DFT results

HSE06 predicts that MoPt$_{2}$SeS$_{4}$Te (space group P1) (remark: doubtful: it includes the strain energy of another functional's geometry) has an energy of mixing from MoPt2Se5Te and MoPt2S5Te in the Cm structure of -3.056 meV/atom.

HSE06 predicts that the (11$\bar{2}$0) Hf$_{2}$S surface (space group P$\bar{3}$m1) (8.5 Å film) has a density of states within about 0.2 eV of the Fermi level of 0.376 states/eV per atom.

r2SCAN predicts that a neutral Sc vacancy in Sc2IrCo (space group P4/mmm) (32-atom cell, from the pure elements) has a formation energy of 4.83 eV.

r2SCAN gives NiPtO3 (space group R-3) (remark: not the ground state) a volume of 10.5 Å³ per atom.

r2SCAN predicts that the (11$\bar{2}$0) SrMgAg$_{2}$In$_{2}$ surface (space group P$\bar{3}$m1) (9.4 Å film) (remark: doubtful) has a density of states within about 0.2 eV of the Fermi level of 0.562 states/eV per atom.

HSE06 predicts that Sr$_{8}$Mg$_{4}$In$_{12}$Al$_{15}$Cd (space group I$\bar{4}$m2) has a density of states within about 0.4 eV of the Fermi level of 0.225 states/eV per atom.

HSE06 predicts that CaPdP (space group Pmc21) has a shear modulus (Hill average) of 46.78 GPa, a Young's modulus (Hill average) of 119.2 GPa, a Poisson's ratio (Hill average) of 0.274, a longitudinal speed of sound in a polycrystal of 5.505 km/s, a transverse speed of sound in a polycrystal of 3.071 km/s and an elastic Debye temperature of 376.3 K.

LDA gives a neutral silver-on-tin antisite (site 2 of 2) in AgSn$_{2}$Sb$_{3}$ (space group Cc) (36-atom cell, from the pure elements) (remark: doubtful: it includes the strain energy of another functional's geometry) a formation energy of 1.07 eV.

MACE-MPA-0 (machine-learned potential) gives Ti$_{6}$Co$_{5}$Cu (space group Immm) a shear modulus (Hill average) of 36.06 GPa, a Young's modulus (Hill average) of 100.4 GPa, a Poisson's ratio (Hill average) of 0.393, a longitudinal speed of sound in a polycrystal of 5.540 km/s, a transverse speed of sound in a polycrystal of 2.328 km/s and an elastic Debye temperature of 329.8 K.

HSE06 predicts that the (110) Ca$_{2}$RuRhO$_{6}$ surface (space group C2/m) (8.9 Å film) (remark: doubtful) has an ionization energy of 5.40 eV.

rSCAN gives aluminum on a lattice site in hcp Cu (under +1.5% of biaxial strain in the (0001) plane, 1 in 36) (remark: doubtful) a density of states within about 0.4 eV of the Fermi level of 0.320 states/eV per atom.

MACE-MPA-0 (machine-learned potential) predicts that a substitutional sodium impurity at the titanium site (next to 10 Pd and 4 Ti) in Ti$_{3}$Pd$_{5}$ (space group P4/mmm) (1 in 12) has a substitution energy of 2.36 eV.